Computed values

## Y3AgO6 (P-1)
r2SCAN results
hole mass (at 2° from b): 0.73 m_e
hole mass (at 4° from a): 8.6 m_e
hole mass (at 3° from the normal to the ab plane): 27 m_e

## Ca3Rh2Ga4 (C2/m)
r2SCAN results
permittivity at 633 nm (ε1): -5.0
permittivity at 633 nm (ε2): 18

## orthorhombic Ga4LaCa2 (#71)
r2SCAN results
quadrupole coupling size (La): 19.2 MHz
highest NQR line (La): 4.09 MHz

## ekanite (ThCa2Si8O20)
r2SCAN + spin-orbit coupling results
valence spin splitting: 0.00 meV
conduction spin splitting: 0.00 meV

## trigonal Mn3Si2Se6 (#163)
r2SCAN results
hole mass (in the ab plane): 1.2 m_e
hole mass (along c): 1.3 m_e

## hexagonal AlPtTi (#189)
r2SCAN results
interband ε2 (3 eV): 13
interband ε2 (5 eV): 12

## triclinic C16H10F10KNO (#2)
HSE06 results
computed least direct gap: 3.60 eV
computed band gap with spin-orbit coupling: 3.57 eV

## CsAlH (R-3m)
HSE06 results
computed least direct gap: 0.42 eV
computed band gap with spin-orbit coupling: 0.36 eV
computed least direct gap with spin-orbit coupling: 0.42 eV

## orthorhombic BiInSr4 (#59)
r2SCAN results
quadrupole coupling size (Bi): 105 MHz
highest NQR line (Bi): 17.4 MHz

## rhombohedral In2CeTlCl6 (#146)
r2SCAN+U results
formation energy: -1.67 eV/atom

## YZrMn4Ge4 (P4/mmm)
r2SCAN results
interband ε2 (3 eV): 15
interband ε2 (5 eV): 9.6

## hexagonal Al3FeSc3Ge2 (#189)
r2SCAN results
elastic constant (C11): 198 GPa
elastic constant (C12): 43.8 GPa
elastic constant (C13): 60.3 GPa
elastic constant (C33): 202 GPa
elastic constant (C44): 101 GPa

## NbNiP2 (Pnma)
r2SCAN results
interband ε2 (3 eV): 14
interband ε2 (5 eV): 16

## trigonal Nb3SeBr7 (#156)
r2SCAN+rVV10 shifted to the HSE06 gap results
computed onset above band gap: 0.00 eV
onset of direct absorption at 10 per μm: 1.87 eV
direct absorption at 589 nm: 3.1 per μm
efficiency of an ideal solar cell 0.5 μm thick by direct absorption: 30.3 %

## beta-AlCaF5
r2SCAN results
mean electron effective mass: 0.58 m_e

## monoclinic Mo2ErSbO9 (#15)
r2SCAN results
electrons per atom (filled shells, Sb 5p): 1.5
band centre from the valence band top (filled shells, Sb 5p): -3.11 eV
electrons per atom (filled shells, O 2p): 4.8
band centre from the valence band top (filled shells, O 2p): -2.63 eV

## rhombohedral Al3MgLa2 (#166)
r2SCAN results
formation energy: -0.45 eV/atom

## rhombohedral Sr2NaCsCl6 (#146)
r2SCAN+rVV10 results
mean Bader basin volume (Cs): 40.4 Å³
mean Bader basin volume (Na): 10.2 Å³
mean Bader basin volume (Sr): 18.8 Å³
mean Bader basin volume (Cl): 38.2 Å³

## cubic CuKCs2Cl6 (#225)
r2SCAN+rVV10 results
nearest neighbours (Cu–Cl): 2.34 Å
nearest neighbours (K–Cl): 2.93 Å
nearest neighbours (Cs–Cl): 3.74 Å

## CsNaNbF6 (P-31c)
r2SCAN results
magnetisation: 0.063 T

## LaMgPt2 (R-3m)
r2SCAN results
states at Fermi level with spin-orbit coupling: 0.33 per eV per atom
cohesive energy with spin-orbit coupling: 4.97 eV/atom

## monoclinic Cd2Tl2TeO6 (#12)
r2SCAN results
elastic constant (C11): 161 GPa
elastic constant (C12): 80.3 GPa
elastic constant (C13): 35.8 GPa
elastic constant (C22): 149 GPa
elastic constant (C23): 36.3 GPa
elastic constant (C33): 105 GPa

## orthorhombic Zn8Co3Sc3 (#71)
r2SCAN results
net magnetic moment: 0.32 μB/atom

## orthorhombic IrRhSr2 (#38)
r2SCAN results
states at the Fermi level: 0.48 per eV per atom

## tetragonal TaPrNaKO5 (#129)
r2SCAN results
mean electron effective mass: 0.91 m_e

## orthorhombic MoW6V (#65)
r2SCAN results
interband ε2 (0.5 eV): 24
interband ε2 (0.75 eV): 25
interband ε2 (1 eV): 31
interband ε2 (1.25 eV): 34
interband ε2 (1.5 eV): 32
interband ε2 (2 eV): 24

## triclinic Fr3Te2Se2 (#2)
r2SCAN+rVV10 results
field gradient Vzz (Te): 74.6 ×10²¹ V/m²
field gradient's asymmetry (Te): 0.59
field gradient Vzz (Se): 55.1 ×10²¹ V/m²
field gradient's asymmetry (Se): 0.28

## orthorhombic Al5Ni3La2 (#36)
r2SCAN results
formation energy: -0.48 eV/atom

## VMo4Al (C2/m)
r2SCAN results
resistivity times mean free path along worst axis: 16.2 ×10⁻¹⁶ Ω m²

## orthorhombic ScLa3Se6 (#58)
r2SCAN+rVV10 results
hole mass (along b): 0.26 m_e
hole mass (along c): 0.84 m_e
hole mass (along a): 1.2 m_e

## tetragonal MgAg2K3F9 (#123)
HSE06 results
computed band gap: 0.00 eV

## orthorhombic PuPbO4 (#57)
r2SCAN results
energy above hull: 20 meV/atom
cohesive energy: 5.16 eV/atom
density: 9.61 g/cm³
formation energy with spin-orbit coupling: -2.267 eV/atom